First-principles data

Q: What does HSE06 give for Cu on Si's site in diamond cubic Si (Fd-3m) (charge +1, spin 1, about C3v symmetry, nucleus: Si with 4 Si at 2.36 Å, 7.7 Å from the atom with the most spin, mean of 6 alike) (remark: the ground state is unsure; the isotropic part lacks core polarization)?
A: The isotropic ²⁹Si hyperfine parameter A_iso is -2.02 MHz and the b(²⁹Si) (A∥ = a + 2b) is -0.98 MHz.